Calculated properties

With BEEF-vdW on rescaled rev-vdW-DF2 geometries, we obtain for subsurface interstitial H under the Al-terminated Al3Ta(110) surface (the most weakly bound atom of an adsorbed layer of 10.0 H atoms/nm² (7 per cell), with the others left on the surface, most stable site 2.15 to 5 Å deep) (remark: the same calculation in rev-vdW-DF2 missed its lab check on pure metals) an E_rel with respect to H_ads of 0.84 eV.
With BEEF-vdW on rescaled rev-vdW-DF2 geometries, we obtain for atomic hydrogen occupying a subsurface interstice of the stepped Ir(211) facet (9.6 H/nm² adlayer (7 per cell), weakest-bound atom placed in its most stable position at most 2.15 Å beneath the surface, all others adsorbed) (remark: the same calculation in rev-vdW-DF2 missed its lab check on pure metals) an E_rel with respect to H_ads of 1.28 eV.
With BEEF-vdW on rescaled rev-vdW-DF2 geometries, we obtain for H absorbed interstitially just under the Si-terminated (112) surface of MoSi2 (tetragonal) (H adlayer at 9.7 at./nm² (8 at./cell), most weakly held atom buried at its energetically preferred site 2.15–4.3 Å down, rest of the layer still on the surface) (remark: the same calculation in rev-vdW-DF2 missed its lab check on pure metals) an E_rel with respect to H_ads of 1.23 eV.
With RPBE on rescaled rev-vdW-DF2 geometries, we obtain for an interstitial hydrogen impurity just beneath the (111) face of rhodium (H adlayer at 14.2 at./nm² (8 at./cell), most weakly held atom buried at its energetically preferred site 2.15–4.3 Å down, rest of the layer still on the surface) (remark: the same calculation in rev-vdW-DF2 missed its lab check on pure metals) an E_rel with respect to H_ads of 0.69 eV.
Calculations on interstitial H in the subsurface of Al/Ir-terminated IrAl(110) (H adlayer at 9.8 at./nm² (5 at./cell), most weakly held atom buried at its energetically preferred site 2.15–4.3 Å down, rest of the layer still on the surface) with rev-vdW-DF2 (remark: this method missed its lab check on pure metals) yield an E_rel with respect to H_ads of 1.73 eV.
With rev-vdW-DF2, we obtain for subsurface hydrogen occupying an interstitial position in Si-terminated NiSi2(111) (9.8 H/nm² adlayer (5 per cell), weakest-bound atom placed in its most stable position at most 2.58 Å beneath the surface, all others adsorbed) (remark: this method missed its lab check on pure metals) an E_rel with respect to H_ads of 1.09 eV.
Calculations on subsurface hydrogen occupying an interstitial position in Si-terminated CoSi2(111) (H adlayer at 10.1 at./nm² (5 at./cell), most weakly held atom buried at its energetically preferred site 2.58–5.16 Å down, rest of the layer still on the surface) with RPBE on rescaled rev-vdW-DF2 geometries (remark: the same calculation in rev-vdW-DF2 missed its lab check on pure metals; the thin clean slab is slightly more stable with its upper planes slid) yield an E_rel with respect to H_ads of 1.22 eV.
Calculations on interstitial H in the subsurface of Ni/Si-terminated NiSi(111) (axes b < a < c, the most weakly bound atom of an adsorbed layer of 10.4 H atoms/nm² (8 per cell), with the others left on the surface, most stable site 2.15 to 4.3 Å deep) with r2SCAN+rVV10 on rescaled rev-vdW-DF2 geometries (remark: the same calculation in rev-vdW-DF2 missed its lab check on pure metals; reference state: metastable, as a structure with two adatoms bonded lies lower) yield an E_rel with respect to H_ads of 0.99 eV.